Au$_2$MnGeSe$_4$ (space group I$\bar{4}$2m); r²SCAN-L; average DOS within approximately ±0.2 eV of the Fermi level 0.092 states/eV per atom; spin polarization near the Fermi level 48.02 %; largest local magnetic moment (spin contribution) 4.298 Bohr magnetons
CaYAu$_2$Sn$_2$ (space group P$\bar{3}$m1), in the CaYCu$_2$Sn$_2$ lattice; PBEsol; average DOS within approximately ±0.2 eV of the Fermi level 0.442 states/eV per atom
La$_6$InSn$_2$ (space group P$\bar{6}$2m); r²SCAN+SOC; average DOS within approximately ±0.2 eV of the Fermi level 1.202 states/eV per atom
Sc$_3$Rh$_2$Pt (space group P4/mmm), -3% (001) biaxial strain, out-of-plane dimension fixed; v2-sregTM (remark: doubtful: the k-mesh, or the interpolation on it, may be too coarse); average DOS within approximately ±0.2 eV of the Fermi level 0.416 states/eV per atom
MgTe$_2$ (space group R$\bar{3}$m); WC; average DOS within approximately ±0.2 eV of the Fermi level 0.177 states/eV per atom; average electron speed at the Fermi level 3.366 10⁵ m/s
MnFe$_2$Ga$_3$ (space group Cmmm); PBEsol; average DOS within approximately ±0.2 eV of the Fermi level 0.776 states/eV per atom; spin polarization near the Fermi level -60.81 %; largest local magnetic moment (spin contribution) 2.362 Bohr magnetons
W$_2$Nb$_3$Ni (space group Pmmm); r²SCAN; average DOS within approximately ±0.2 eV of the Fermi level 0.824 states/eV per atom
FeCo$_2$Ga$_3$ (space group P4/mmm), +3% (001) biaxial strain, out-of-plane dimension fixed; r²SCAN (remark: doubtful: the average over energy may be far from the value at the Fermi level itself, and can even change the other way); average DOS within approximately ±0.2 eV of the Fermi level 0.625 states/eV per atom
Cr$_4$BC (space group I422); r²SCAN; average DOS within approximately ±0.2 eV of the Fermi level 0.772 states/eV per atom
Ni$_2$AuAgSb$_4$ (space group P2/m); WC; average DOS within approximately ±0.2 eV of the Fermi level 0.382 states/eV per atom
SnSi8C (space group R3m), -2.4% uniaxial strain along [11-20], other dimensions held; r²SCAN; average DOS within approximately ±0.2 eV of the Fermi level 0.109 states/eV per atom; strain energy 5.152 meV atom⁻¹; axial stress under uniaxial loading (tensile positive) -3.783 GPa
Ca$_2$Pd$_2$Zn (space group Immm); r²SCAN; average DOS within approximately ±0.2 eV of the Fermi level 0.396 states/eV per atom